DFT results

According to GGA-PBE, a 2D form of CoSb₂Te₄ has a work function φ of 4.11 eV.
According to rev-vdW-DF2, a 2D form of GeSc₂SeTe₃ (+1% biaxial strain in its plane) (remark: doubtful) has a work function φ of 4.87 eV.
According to GGA-PBEsol, a 2D form of NbSTe (remark: doubtful) has a work function φ of 4.98 eV.
According to HSE06 hybrid DFT, a 2D form of SnSeTe (remark: doubtful: this k-mesh is coarse for a metal) has a work function φ of 5.29 eV.
At the r2SCAN meta-GGA level, a 2D form of SnSTe shows a work function φ of 5.35 eV.
At the GGA-PBE level, a 2D form of ScGa₂SbSe₂Te₄ (remark: doubtful) shows a work function φ of 5.07 eV.
At the GGA-PBE level, a sheet of HfVS4 (-1.6% uniaxial strain in its plane, at right angles to a shortest lattice vector) shows a work function φ of 5.89 eV.
At the r2SCAN meta-GGA level, a 2D form of MoTiTe₄ shows a work function φ of 4.90 eV.
According to GGA-PBEsol, a 2D form of IrTaTe₄ (-0.5% biaxial strain in its plane) has a work function φ of 4.40 eV.
According to r2SCAN meta-GGA, a 2D form of ZrTe₂ (+1.5% biaxial strain in its plane) (remark: doubtful) has a work function φ of 4.94 eV.
At the PBEsol+SOC level, a 2D form of HfSTe (on the lattice of MoSTe) (remark: doubtful) shows a work function φ of 5.17 eV.
At the DFT-LDA level, a 2D form of MoS₂ (on the lattice of VS2) shows a work function φ of 5.28 eV.
According to r2SCAN meta-GGA, a sheet of MoReS3Se (+1% biaxial strain in its plane) (remark: doubtful) has a work function φ of 4.29 eV.
At the GGA-PBEsol level, a 2D form of ReMoSe₄ shows a work function φ of 4.31 eV.
According to vdW-DF-cx, a 2D form of SnGeBi₄Se₈ (+2% biaxial strain in its plane) (remark: doubtful) has a work function φ of 5.81 eV.
At the GGA-PBEsol level, a 2D form of WAsBr (+1% biaxial strain in its plane) shows a work function φ of 4.42 eV.
According to r2SCAN meta-GGA, a 2D form of TaZrHfS₆ (+3% biaxial strain in its plane) has a work function φ of 5.25 eV.
At the GGA-PBE level, a 2D form of MoSe₂ shows a work function φ of 5.12 eV.
At the GGA-PBE level, a 2D form of TaS₂ shows a work function φ of 5.02 eV.
According to r2SCAN meta-GGA, a 2D form of FeCdBr₄ (on the lattice of MnFeBr4) has a work function φ of 5.09 eV.
According to HSE06 hybrid DFT, a 2D form of HfSeTe (on the lattice of VSeTe) (remark: doubtful: this k-mesh is coarse for a metal) has a work function φ of 5.02 eV.
At the DFT-LDA level, a 2D form of TaZrHfSe₆ (+1.5% biaxial strain in its plane) shows a work function φ of 5.23 eV.
According to optB88-vdW, a 2D form of TaSnTiS₆ (remark: doubtful) has a work function φ of 5.97 eV.
At the GGA-PBE level, a 2D form of ReSTe (remark: doubtful) shows a work function φ of 4.68 eV.